Si(100)-(2×1), with one H on each dimer atom, reaction Si-H* + RuCpEt(CO)2 → Si-RuEt(CO)2* + CpH (RuCpEt(CO)2 = dicarbonyl(cyclopentadienyl)(ethyl)ruthenium), 1.18 nm² cell
functional: r²SCAN+rVV10
remark: this method missed its lab check on barriers
activation barrier (from the adsorbed state): 1.85 eV
transition-state energy (relative to the separated reactants): 1.33 eV